A sheet of HfZrVSe6 [P3m1] (2 layers) was studied in PBE+D3(BJ), where its mean distance to the nearest neighbour equals 2.681 Å, its height between the outermost atoms equals 24.02 Å and its mean spacing of the layers equals 13.27 Å.

Within PBEsol, the (001) face of face-centered cubic iridium (11.5 Å film) is found to have a mean distance to the nearest neighbour of 2.662 Å, a distance between the film's outermost nuclei of 9.410 Å and a shortest distance between two atoms of 2.638 Å.

Within r²SCAN, the (11-20) face of trigonal SnPb2SeTe2 [P-3m1] (8.9 Å film) is found to have a mean distance to the nearest neighbour of 2.917 Å, a distance between the film's outermost nuclei of 6.969 Å and a shortest distance between two atoms of 2.871 Å.

The (110) face of zinc-blende ZnS (9.5 Å film) was studied in PBEsol, where its mean distance to the nearest neighbour equals 2.277 Å, its distance between the film's outermost nuclei equals 7.857 Å and its shortest distance between two atoms equals 2.243 Å.

The (100) face of tetragonal tin antimonide [I-4m2] (15.1 Å film) was studied in PBE, where its mean distance to the nearest neighbour equals 3.082 Å, its distance between the film's outermost nuclei equals 12.27 Å and its shortest distance between two atoms equals 3.026 Å.

The (11-20) face of trigonal B2NP [P3m1] (8.7 Å film) was studied in PBE, where its mean distance to the nearest neighbour equals 1.633 Å, its distance between the film's outermost nuclei equals 8.063 Å and its shortest distance between two atoms equals 1.450 Å.

Within PBE, the (110) surface of L10 MnGa [P4/mmm] (11.5 Å film) is found to have a mean distance to the nearest neighbour of 2.629 Å, a distance between the film's outermost nuclei of 10.00 Å and a shortest distance between two atoms of 2.607 Å.

Within PBE, the (110) face of tetragonal RuIr [P4/mmm] (7.7 Å film) is found to have a mean distance to the nearest neighbour of 2.606 Å, a distance between the film's outermost nuclei of 5.599 Å and a shortest distance between two atoms of 2.598 Å.